DFT results

LDA predicts that YNiGa<sub>2</sub> (space group No. 63) (remark: doubtful: it includes the strain energy of another functional's geometry) has an E<sub>form</sub> of -0.71 eV per atom.
HSE06 gives Si substituting for Ge in Pd3PtGe2 (space group C2/c) (1 in 8) a DOS near E<sub>F</sub> (about ±0.4 eV) of 0.160 states/eV per atom.
HSE06 predicts that Cd<sub>3</sub>S<sub>2</sub>Te (space group No. 8) has a computed largest energy gap near the Fermi level of 1.479 eV and a computed HOMO-LUMO energy gap ΔE<sub>HL</sub> of 1.479 eV.
GGA-PBEsol predicts that a neutral H interstitial in Rh3Al4 (space group R-3m) (28-atom cell, Rh-rich) has a formation energy of -0.05 eV.
LDA predicts that the (11-20) face of In<sub>3</sub>GaP<sub>2</sub>Sb<sub>2</sub> (space group No. 160) (4.3 Å thick film) has an ionization potential (IP) of 5.29 eV.
r²SCAN predicts that a thin (100)-oriented layer of BeZn<sub>2</sub>Te<sub>3</sub> (t<sub>film</sub> ≈ 8 Å, surface ∥ parent {110}_cubic, outermost Te → Se) has an electron affinity of 3.47 eV.
MACE-MPA-0 (machine-learned potential) predicts that a neutral In vacancy (V<sub>In</sub>) (site 1 of 2) in CoPd<sub>12</sub>In<sub>3</sub> (space group No. 123) (32-atom supercell, referenced to the pure elements) has a formation energy of 3.26 eV.
optB88-vdW predicts that YZrCu<sub>2</sub>Ga<sub>2</sub> (space group No. 187) (remark: doubtful: it includes the strain energy of another functional's geometry) has an E<sub>form</sub> of -0.47 eV per atom.
r²SCAN predicts that a 2D sheet of ordered W<sub>0.2</sub>Mo<sub>0.8</sub>S<sub>2</sub> (space group No. 8) (2-layer-thick film) (remark: doubtful) has an electron affinity of 4.37 eV.
rSCAN gives a substitutional Fe dopant (Fe<sub>B</sub>) (6-fold site) in alpha-boron (substituted fraction x = 1/48) (remark: doubtful: it includes the strain energy of another functional's geometry) an energy of substitution of 3.79 eV.
LDA predicts that a Cl substitutional on S (Cl<sub>S</sub>) (2-fold site) in KAsS<sub>3</sub> (space group No. 1) (substituted fraction x = 1/18) has a computed largest energy gap near the Fermi level of 1.586 eV and a computed HOMO-LUMO energy gap ΔE<sub>HL</sub> of 0.162 eV.
HSE06 gives a Pd substitutional on Cu (Pd<sub>Cu</sub>) (site 3 of 3) in Sr<sub>2</sub>Cu<sub>4</sub>Ga<sub>3</sub>Sn (space group No. 115) (doped with 6.25% palladium) a DOS near E<sub>F</sub> (about ±0.4 eV) of 0.361 states/eV per atom.
HISS predicts that a N substitutional on C (N<sub>C</sub>) (next to 3 Nb and 1 Si) in ZrNb<sub>2</sub>Si<sub>2</sub>C<sub>5</sub> (space group No. 156) (substituted fraction x = 1/20) has a DOS near E<sub>F</sub> (about ±0.4 eV) of 0.219 states/eV per atom.
LDA predicts that the (100) face of In<sub>4</sub>SbSe<sub>3</sub> (space group No. 139) (14.7 Å thick film) has a work function φ of 4.47 eV.
HISS+SOC predicts that the (001) surface of SrLaAgSe3 (space group P21/m) (9.7 Å film) has a computed minimum direct band gap of 2.379 eV.
HSE06 predicts that α-quartz SiO2 (space group P3221) has an E<sub>form</sub> of -2.97 eV per atom. In the lab, it shows a formation enthalpy of -910.9 kJ/mol, or -3.147 eV/atom (low quartz (α-quartz), 298 K).
r²SCAN gives a Sn substitutional on Al (Sn<sub>Al</sub>) in CuZn<sub>2</sub>AlTe<sub>4</sub> (space group No. 121) (substituted fraction x = 1/5) a total magnetic moment per cell of 1 Bohr magnetons and a highest spin magnetic moment among all atomic sites of 0.128 Bohr magnetons.
rVV10 gives a 2D sheet of CdSn<sub>7</sub>O<sub>8</sub> (space group No. 25) (thickness 1 layer) a cleavage energy E<sub>cl</sub> of 0.52 J/m^2.
GGA-PBEsol predicts that Ta<sub>2</sub>FeB<sub>2</sub> (space group No. 127) has a DOS near E<sub>F</sub> (about ±0.4 eV) of 0.467 states/eV per atom, a spin polarization around the Fermi energy of 39.56 % and a highest spin magnetic moment among all atomic sites of 1.543 Bohr magnetons.
BLYP predicts that a thin (10-10)-oriented layer of MnNi<sub>5</sub> (t<sub>film</sub> ≈ 7 Å, surface ∥ parent {11-20}_hex, Pt replacing the outermost Ni) has a DOS near E<sub>F</sub> (about ±0.2 eV) of 1.555 states/eV per atom, a spin polarization around the Fermi energy of -15.78 % and a highest spin magnetic moment among all atomic sites of 3.100 Bohr magnetons.
r²SCAN gives the (100) surface of Sc2Pd2Ga (space group Immm) (4.3 Å film) a work function φ of 4.09 eV.
MS0 predicts that an Y substitutional on Pd (Y<sub>Pd</sub>) in cubic palladium diselenide (substituted fraction x = 1/8) has an energy of substitution of -2.86 eV.
HSE06 gives the (110) surface of CsRb4Br5 (space group I4/mmm) (6.9 Å film) an avg. NN distance r<sub>NN</sub> of 3.444 Å, a vertical distance between the film's topmost and bottommost nuclei of 3.735 Å and a smallest interatomic separation of 3.416 Å.
vdW-DF-C09 gives Hf2ZrS2Se4 (space group C2/m) a direction-averaged hole mass m<sub>h</sub> (harmonic mean) of 0.271 m₀.
rVV10 predicts that the (101) face of Ti<sub>5</sub>RhPd<sub>4</sub> (space group No. 123) (8.4 Å thick film) has a DOS near E<sub>F</sub> (about ±0.2 eV) of 1.306 states/eV per atom.
GGA-PBEsol predicts that Ge substituting for N (site 2 of 2) in orthorhombic MgSiN2 (space group Pna21) (1 in 16) has an energy of substitution of 6.66 eV.
LDA predicts that lithium fluorosulfonate (space group No. 12) has a computed band-gap energy of 5.93 eV.
TASK gives the (100) face of cotunnite lead chloride (7.7 Å thick film) an ionization potential (IP) of 7.04 eV.
rev-vdW-DF2 gives the (11-20) face of SrMgPd<sub>4</sub>Sn<sub>2</sub> (space group No. 166) (9.0 Å thick film) (remark: doubtful) a DOS near E<sub>F</sub> (about ±0.2 eV) of 0.482 states/eV per atom.
GGA-PBEsol predicts that the (11-20) face of Ta<sub>2</sub>MoCrN<sub>4</sub> (space group No. 187) (5.7 Å thick film) (remark: doubtful) has a surface energy per unit area of 2.43 J/m^2.
TM predicts that a neutral Zn vacancy (site 3 of 3) in Sr2Zn4GaSn3 (space group P-4m2) (30-atom cell) has a DOS near E<sub>F</sub> (about ±0.4 eV) of 0.311 states/eV per atom.
rVV10 predicts that a 2D sheet of Sb<sub>6</sub>Se<sub>4</sub>Te<sub>5</sub> (space group No. 12) (thickness 1 layer) has an electron effective mass m* of 0.11 m₀.